| formula | symmetry | system | observed | method | result |
|---|---|---|---|---|---|
| SrAu2Zn | R-3m | - | - | optPBE-vdW | density of states within about 0.2 eV of the Fermi level 0.375 states/eV per atom; mean Fermi velocity 8.276 10⁵ m/s; shear modulus (Hill average) 21.09 GPa; Young's modulus (Hill average) 55.95 GPa; elastic constant C11 95.58 GPa; elastic constant C12 49.16 GPa |
| SnGeSi6 | R3 | - | - | GFN1-xTB (tight binding) | density of states within about 0.2 eV of the Fermi level 0.193 states/eV per atom |
| YPdAg4 | R3m | - | - | r2SCAN-L | density of states within about 0.2 eV of the Fermi level 0.558 states/eV per atom |
| CoNiAg | I4mm | - | - | WC | density of states within about 0.2 eV of the Fermi level 0.946 states/eV per atom; mean Fermi velocity 2.679 10⁵ m/s; spin polarisation near the Fermi level -63.41 %; largest spin moment on one atom 1.734 μB |
| FeCo2Mg4 | I4/mmm | - | - | PBEsol | density of states within about 0.2 eV of the Fermi level 1.183 states/eV per atom; spin polarisation near the Fermi level -58.98 %; shear modulus (Hill average) 30.27 GPa; Young's modulus (Hill average) 78.33 GPa; elastic constant C11 90.57 GPa; elastic constant C12 59.11 GPa |
| CrPdNi4 | F-43m | keeping the WPdNi4 lattice | - | r2SCAN | density of states within about 0.2 eV of the Fermi level 1.731 states/eV per atom; spin polarisation near the Fermi level 0.95 %; largest spin moment on one atom 3.347 μB |
| bcc tantalum | - | - | plasma energy = 6.2 eV | MS-PBEl | density of states within about 0.2 eV of the Fermi level 1.321 states/eV per atom; mean Fermi velocity 6.126 10⁵ m/s; Drude plasma energy (mean over directions) 9.153 eV; resistivity times mean free path, ρλ (mean over directions) 4.135 10⁻¹⁶ Ω m² |
| platinum digermanide (PtGe2) | Pnnm | - | - | LDA | density of states within about 0.2 eV of the Fermi level 0.349 states/eV per atom |
| LaYPt2 | Amm2 | +1.6% biaxial strain in the (001) plane | - | r2SCAN+SOC | density of states within about 0.2 eV of the Fermi level 0.642 states/eV per atom; mean Fermi velocity 4.590 10⁵ m/s; energy relative to the unstrained cell 4.513 meV/atom; mean in-plane stress, positive in tension 1.885 GPa |
| TiNb2B4 | Immm | - | - | r2SCAN | density of states within about 0.2 eV of the Fermi level 0.182 states/eV per atom |
| Zr3MoSi2 | Cmmm | - | - | HSE06 | density of states within about 0.2 eV of the Fermi level 0.568 states/eV per atom |
| HfZrAsP | P63mc | - | - | vdW-DF3-opt1 | density of states within about 0.2 eV of the Fermi level 0.259 states/eV per atom |